* alpha-Al2O3 in R-3c, Cr on Al's site, charge +2, spin 1/2, about C1 symmetry, nucleus: O with 1 Cr at 1.82 Å and 3 Al at 1.92 to 2.07 Å, 1.82 Å from the atom with the most spin: HSE06 (remark: the sign means little, as η is near 1) ¹⁷O quadrupolar coupling constant C_Q 3.99 MHz, quadrupole asymmetry parameter 0.93
* rutile titanium dioxide in P4_2/mnm, aluminum substituting for titanium paired with fluorine substituting for oxygen, charge +1, spin 1/2, about C1 symmetry, nucleus: O with 2 Ti at 1.90 to 1.99 Å and 1 Al at 1.92 Å, 2.67 Å from the atom with the most spin: DD-PBE0 on HSE06 geometries (remark: the sign means little, as η is near 1) ¹⁷O quadrupolar coupling constant C_Q 1.71 MHz
* monoclinic hafnium oxide in P2_1/c, calcium substituting for hafnium paired with titanium substituting for hafnium, charge -1, spin 1/2, about C1 symmetry, nucleus: O with 3 Hf at 2.05 to 2.13 Å, 2.73 Å from the atom with the most spin: DD-PBE0 on HSE06 geometries (remark: this charge is never the stable one; the sign means little, as η is near 1) ¹⁷O quadrupolar coupling constant C_Q 0.68 MHz
* low quartz (silica), boron substituting for silicon paired with interstitial sodium, charge -1, spin 1/2, about C1 symmetry, nucleus: O with 2 Si at 1.62 to 1.63 Å, 3.26 Å from the atom with the most spin: r2SCAN on HSE06 geometries (remark: this charge is never the stable one) ¹⁷O quadrupolar coupling constant C_Q -5.35 MHz, site spin magnetisation (Voronoi-cell integration) 0.036 electrons
* beta-gallium oxide in C2/m, hafnium substituting for gallium paired with an oxygen interstitial, charge 0, spin 1/2, on the Ga site with 6 O at a mean 2.00 Å, about C1 symmetry, nucleus: O with 3 Ga at 1.81 to 1.96 Å, 4.41 Å from the atom with the most spin: r2SCAN on HSE06 geometries (remark: this charge is never the stable one) ¹⁷O quadrupolar coupling constant C_Q 6.28 MHz, site spin magnetisation (Voronoi-cell integration) 0.031 electrons
* monoclinic ZrO2 in P21/c, Al on Zr's site next to interstitial H, charge +1, spin 1/2, about C1 symmetry, nucleus: O with 1 Al at 1.98 Å and 3 Zr at 2.22 to 2.70 Å, 2.47 Å from the atom with the most spin: PBEsol on HSE06 geometries (remark: a lower, rearranged state exists; the sign means little, as η is near 1) ¹⁷O quadrupolar coupling constant C_Q -2.20 MHz
* MgO in Fm-3m, N on O's site next to a vacancy of Mg, charge +1, spin 1, about Cs symmetry, nucleus: O with 6 Mg at 2.09 to 2.18 Å, 2.81 Å from the atom with the most spin, mean of 2 alike: r2SCAN on HSE06 geometries ¹⁷O quadrupolar coupling constant C_Q 0.58 MHz, site spin magnetisation (Voronoi-cell integration) 0.019 electrons
* HZO (HfZrO4) in Pc, carbon substituting for oxygen paired with yttrium substituting for hafnium, polar orthorhombic phase, Hf and Zr in alternate (001) planes, charge 0, spin 1/2, on the O site with 2 Hf and 2 Zr at a mean 2.19 Å, about C1 symmetry, nucleus: O with 2 Zr at 2.10 to 2.17 Å, 1 Hf at 2.18 Å and 1 Y at 2.23 Å, 2.89 Å from the atom with the most spin: r2SCAN on HSE06 geometries (remark: this charge is never the stable one) ¹⁷O quadrupolar coupling constant C_Q -1.45 MHz, site spin magnetisation (Voronoi-cell integration) 0.015 electrons
* zircon-type hafnium silicate, aluminum substituting for silicon paired with interstitial hydrogen, charge +1, spin 1/2, about C1 symmetry, nucleus: O with 1 Si at 1.63 Å and 2 Hf at 2.11 to 2.31 Å, 2.83 Å from the atom with the most spin: DD-PBE0 on HSE06 geometries (remark: the sign means little, as η is near 1) ¹⁷O quadrupolar coupling constant C_Q 2.95 MHz
* tetragonal strontium titanate in I4/mcm, platinum substituting for titanium, charge -1, spin 1/2, about C1 symmetry, nucleus: O with 1 Ti at 1.88 Å, 1 Pt at 2.01 Å and 3 Sr at 2.63 to 2.90 Å, 2.01 Å from the atom with the most spin, mean of 2 alike: r2SCAN on HSE06 geometries (remark: some of the distortion may be the host's own) ¹⁷O quadrupolar coupling constant C_Q -5.39 MHz, site spin magnetisation (Voronoi-cell integration) 0.011 electrons
* cubic yttrium oxide in Ia-3, hafnium substituting for yttrium paired with interstitial hydrogen, charge -1, spin 1/2, on the Y site with 6 O at a mean 2.28 Å, about C1 symmetry, nucleus: O with 4 Y at 2.22 to 2.29 Å, 4.46 Å from the atom with the most spin: r2SCAN on HSE06 geometries ¹⁷O quadrupolar coupling constant C_Q -0.97 MHz, site spin magnetisation (Voronoi-cell integration) 0.064 electrons
* quartz-type germanium dioxide, interstitial hydrogen paired with interstitial hydrogen, charge +1, spin 1/2, about C1 symmetry, nucleus: O with 2 Ge at 1.73 to 1.74 Å, 1.74 Å from the atom with the most spin: r2SCAN on HSE06 geometries (remark: this charge is never the stable one) ¹⁷O quadrupolar coupling constant C_Q -8.16 MHz, site spin magnetisation (Voronoi-cell integration) 0.049 electrons
* zinc oxide (ZnO), silver substituting for zinc paired with gallium substituting for zinc, charge +1, spin 1/2, about C1 symmetry, nucleus: O with 3 Zn at 1.94 to 1.99 Å and 1 Ag at 2.08 Å, 2.08 Å from the atom with the most spin: r2SCAN on HSE06 geometries ¹⁷O quadrupolar coupling constant C_Q -1.84 MHz, site spin magnetisation (Voronoi-cell integration) 0.136 electrons
* hexagonal lanthanum oxide in P-3m1, yttrium substituting for lanthanum, charge +1, spin 1/2, about C1 symmetry, nucleus: O with 1 Y at 2.26 Å and 3 La at 2.38 to 2.52 Å, 2.96 Å from the atom with the most spin: r2SCAN on HSE06 geometries ¹⁷O quadrupolar coupling constant C_Q -1.95 MHz, site spin magnetisation (Voronoi-cell integration) 0.083 electrons
* zircon-type ZrSiO4, interstitial hydrogen, charge 0, spin 1/2, about C1 symmetry, nucleus: O with 1 Si at 1.64 Å and 2 Zr at 2.19 to 2.31 Å, 4.02 Å from the atom with the most spin: r2SCAN on HSE06 geometries (remark: this charge is never the stable one) ¹⁷O quadrupolar coupling constant C_Q -2.35 MHz, site spin magnetisation (Voronoi-cell integration) 0.002 electrons